Pb2Ca2Sb2Se in #139; WC; volume: 33 Å³ per atom